According to r²SCAN shifted to the HSE06 gap, Na2PbF6 in P42/mnm has a long-wavelength refractive index of 1.45, an electronic contribution to the dielectric constant of 2.11, a refractive index at 589 nm of 1.47, a birefringence in the long-wavelength limit of 0.028, a birefringence (λ = 589 nm) of 0.029 and an Abbe number of 48.